[r²SCAN+rVV10] clean Rh(111), (dimethylamino)trimethylsilane adsorbed, 0.99 nm² periodic slab model (remark: r2SCAN+rVV10's magnetism here may be an artefact): minimum N(molecule)–Rh(surface) distance = 2.26 Å, Δd_max(Si–N)/d0 upon adsorption = 5 %, Q_Bader(adsorbate) = 0.11 e